DFT results

Task: estimate the G₀W₀@r2SCAN, before the exciton result for Pb3Mg3(TeO6)(PO4)2 (P321).
Answer: one-shot GW bandgap before subtracting the exciton binding energy 5.76 eV

Q: What does r2SCAN meta-GGA give for cementite (Fe₃C)?
A: The net spin moment is 1.4 μB per atom.
Measurements on it find a saturation moment per atom of 1.2 μB (cementite, 291 K, average per Fe atom at 18 C).